At the mTASK level, rhombohedral Lu2YAlO6 [R-3] (remark: doubtful) shows a hole mass (harmonic mean over directions) of 2.085 m_e. At the GGA-PBEsol level, tetragonal MnFeZn4 [P4/mmm] (ε_[100] = +1.6%, uniaxial) shows a lowest optical phonon at the zone centre (negative if imaginary) of 77.46 cm⁻¹. According to GGA-PBEsol, rhombohedral ordered Mg0.6Hg0.4Te [R3m] (remark: without LO-TO splitting) has a highest zone-center phonon frequency of 267 cm⁻¹. According to PBEsol on HSE06 bands + spin-orbit coupling, Ga2AlNP2 [I-4m2] (-2.4% biaxial strain in the (001) plane) has an electron mobility at 300 K (mean over directions) of 1034 cm²/(V s), an electron mobility at 300 K (in the strained plane, on average) of 976.2 cm²/(V s), an electron mobility at 300 K (normal to the strained plane) of 1149 cm²/(V s), a hole mobility at 300 K (mean over directions) of 129.6 cm²/(V s), a hole mobility at 300 K (in the strained plane, on average) of 152.9 cm²/(V s) and a hole mobility at 300 K (normal to the strained plane) of 83.03 cm²/(V s). At the r2SCAN-L level, Sr2MgAl [P4mm] (remark: doubtful) shows a density of states within about 0.2 eV of the Fermi level of 0.793 states/eV per atom. At the DD-r2SCANH level, trigonal KMgTeI [P3m1] shows a calculated band gap of 4.35 eV. At the GGA-PBEsol level, rock-salt PbSe [Fm-3m] (ε_[111] = -1.2%, uniaxial) shows an energy relative to the unstrained cell of 0.600 meV/atom and a uniaxial stress, positive in tension of -0.556 GPa. At the HSE level, trigonal Dy2O2Se [P-3m1] shows a largest spin moment on one atom of 4.912 μB. When it is measured, the ordered moment is 9 μB (for Dy, 1.5 K).